SrBiFe3O7 (P21) was studied in r2SCAN+U, where its density equals 5.40 g/cm³ and its energy above competing phases equals 53 meV/atom.